According to DFT-r2SCAN, tetragonal Ni-Ga-Al compound NiGaAl₄ [No. 141] has a colour CIELAB (L*) of 77, a colour CIELAB (a*) of -1, a colour CIELAB (b*) of -12 and a colour CIELAB (C*) of 12.
At the DFT-r2SCAN level, cubic La-Fe-Ga compound LaFeGa₃ [No. 221] shows a colour CIELAB (L*) of 75, a colour CIELAB (a*) of 4, a colour CIELAB (b*) of 2 and a colour CIELAB (C*) of 4.
At the DFT-r2SCAN level, orthorhombic Zr₄SiC₂ [No. 63] shows a colour CIELAB (L*) of 72, a colour CIELAB (a*) of -1, a colour CIELAB (b*) of 0.00 and a colour CIELAB (C*) of 1.
At the DFT-r2SCAN level, tetragonal La-Ir-Pd-Ag compound La₂IrPdAg [No. 129] shows a colour CIELAB (L*) of 76, a colour CIELAB (a*) of 1, a colour CIELAB (b*) of 1 and a colour CIELAB (C*) of 2.
According to r2SCAN+rVV10, monoclinic Y₆Si₂Te₃Se [No. 12] has a colour CIELAB (L*) of 64, a colour CIELAB (a*) of 2, a colour CIELAB (b*) of 2 and a colour CIELAB (C*) of 3.
At the DFT-r2SCAN level, Sc4Zn2Al5 [P2/m] shows a colour CIELAB (L*) of 77, a colour CIELAB (a*) of 2, a colour CIELAB (b*) of -1 and a colour CIELAB (C*) of 2.
At the DFT-r2SCAN level, tetragonal Ti₂PtCu₂AuZn₂ [No. 115] shows a colour CIELAB (L*) of 75, a colour CIELAB (a*) of 1, a colour CIELAB (b*) of 8 and a colour CIELAB (C*) of 8.
According to DFT-r2SCAN, hexagonal Sc₄C₂SbTe [No. 187] has a colour CIELAB (L*) of 72, a colour CIELAB (a*) of -5, a colour CIELAB (b*) of 7 and a colour CIELAB (C*) of 8.
According to DFT-r2SCAN, rhombohedral Pr-Pt compound Pr₃Pt₄ [No. 148] has a colour CIELAB (L*) of 77, a colour CIELAB (a*) of 2, a colour CIELAB (b*) of 2 and a colour CIELAB (C*) of 3.
According to DFT-r2SCAN, tetragonal In-Pb compound In₅Pb₃ [No. 123] has a colour CIELAB (L*) of 93, a colour CIELAB (a*) of 0.00, a colour CIELAB (b*) of 1 and a colour CIELAB (C*) of 1.
According to r2SCAN+rVV10, monoclinic bismuth indium sulfide (BiInS₂) [No. 3] has a colour CIELAB (L*) of 66, a colour CIELAB (a*) of 2, a colour CIELAB (b*) of 4 and a colour CIELAB (C*) of 5.
According to DFT-r2SCAN, PrPtAl [Pnma] has a colour CIELAB (L*) of 78, a colour CIELAB (a*) of 0.00, a colour CIELAB (b*) of 5 and a colour CIELAB (C*) of 5.
According to r2SCAN+rVV10, orthorhombic strontium zinc antimonide (SrZn₂Sb₂) [No. 38] has a colour CIELAB (L*) of 72, a colour CIELAB (a*) of -1, a colour CIELAB (b*) of -7 and a colour CIELAB (C*) of 7.
According to DFT-r2SCAN, SrCu4P3 [P4/mmm] has a colour CIELAB (L*) of 65, a colour CIELAB (a*) of 1, a colour CIELAB (b*) of -11 and a colour CIELAB (C*) of 11.
According to DFT-r2SCAN, Ba2Pd6AuGe [C2/m] has a colour CIELAB (L*) of 77, a colour CIELAB (a*) of 0.00, a colour CIELAB (b*) of 0.00 and a colour CIELAB (C*) of 0.00.
According to DFT-r2SCAN, Y4Rh7Si6 [Im-3m] has a colour CIELAB (L*) of 77, a colour CIELAB (a*) of 0.00, a colour CIELAB (b*) of 5 and a colour CIELAB (C*) of 6.